{"formula": "delafossite CuInO2", "case": "+2% biaxial strain in the (0001) plane", "xc": "DFT-PBE", "remark": "doubtful", "⟨σ_∥⟩ (tension positive) [GPa]": 3.299}
{"formula": "Hf4Co7Ge6", "sg": "Im-3m, no. 229", "case": "+0.75% biaxial strain in the (110) plane", "xc": "DFT-PBE", "remark": "doubtful", "⟨σ_∥⟩ (tension positive) [GPa]": 2.622}
{"formula": "GeSi2N4", "sg": "Cc, no. 9", "case": "-2% biaxial strain in the (001) plane", "xc": "DFT-PBEsol", "⟨σ_∥⟩ (tension positive) [GPa]": -10.65}
{"formula": "Ti2Ru4IrAl3", "sg": "P4mm, no. 99", "case": "-2.4% biaxial strain in the (001) plane, other dimensions held", "xc": "DFT-PBEsol", "⟨σ_∥⟩ (tension positive) [GPa]": -14.79}
{"formula": "SrTiO3", "sg": "R3m, no. 160", "case": "+1.5% biaxial strain in the (11-20) plane", "xc": "DFT (LDA)", "⟨σ_∥⟩ (tension positive) [GPa]": 4.856}
{"formula": "CsSnBrI2 perovskite", "sg": "P4/mmm", "case": "+1.5% biaxial strain in the (001) plane", "xc": "DFT-r2SCAN", "⟨σ_∥⟩ (tension positive) [GPa]": 0.638}
{"formula": "In", "sg": "I-43d, no. 220", "case": "-2% biaxial strain in the (001) plane", "xc": "DFT (LDA)", "⟨σ_∥⟩ (tension positive) [GPa]": -0.753}
{"formula": "LuTaO4", "sg": "P2/c, no. 13", "case": "-3% biaxial strain in the (001) plane", "xc": "DFT-PBE", "⟨σ_∥⟩ (tension positive) [GPa]": -7.478}